{"formula": "Si-Br cleavage reaction between the HF2⁻ anion and halogen-etched silicon in aqueous media (cluster model: Si(SiH3)3-Br)", "case": "3 further explicit waters, etchant at 1 mol/L, associative path", "xc": "PBE0-D3(BJ)/SMD//B3LYP-D4", "remark": "this method missed its lab check; no saddle was found, so a constrained structure stands in for it", "relative Gibbs energy of TS1 (Si-F formation, 25 °C, separated reactants taken as zero) [kJ/mol]": 27.4, "G_rel(TS2) at 25 °C (Si–Br bond rupture, isolated reactants = 0) [kJ/mol]": -11.1}
{"formula": "amorphous multicomponent oxide with In, Ga and Zn cations in a mole ratio of 3:1:1", "case": "O atom (bonded to 1 In and 2 Ga; 2.80 Å from the defect) at an O vacancy with one H 3.4 Å away (charge -1; as H on metal; the missing O was bonded to 2 In, 1 Ga and 1 Zn; the metals nearest to the vacant site are In at 1.9 Å, In at 1.9 Å, In at 2.5 Å, Zn at 2.5 Å and Ga at 3.3 Å)", "xc": "r2SCAN", "remark": "not checked against measurements; a learned potential made the glass; metals trap two of the electrons, and in HSE06 such forms are almost never as stable as charge +1; without the cell's charged background, about 0.2 eV higher per unit of positive charge; with the core hole its sign may differ", "ΔEB(O 1s, initial state) with respect to the pristine-film O average [eV]": 0.00, "ΔEB(O 1s, initial state) with respect to the same site in the defect-free cell [eV]": -0.03}
{"formula": "Co(iPr-amd)2 adsorbed on Co/Si-terminated CoSi(100) precovered with 10.2 H per nm²", "case": "1.56 nm² cell, iPr-amd: N,N'-diisopropylacetamidinate", "xc": "optB88-vdW//rev-vdW-DF2", "remark": "the same calculation in rev-vdW-DF2 missed its lab check on clean surfaces; close to its periodic image, so may depend on the cell's size", "adsorption energy ΔE_ads (exothermic negative) [eV]": -2.38, "change in E_ads with respect to the pristine surface (positive = less strongly bound) [eV]": 2.04}
{"formula": "bulk BaF2", "sg": "Fm-3m", "case": "etch reaction BaF2(s) + TMEDA(g) → BaF2(TMEDA)(g) (TMEDA = tetramethylethylenediamine)", "xc": "HSE06-D3(BJ)//r²SCAN+rVV10", "remark": "only r2SCAN+rVV10 has a lab check's verdict", "ΔE_overall per atom removed [eV]": 2.83}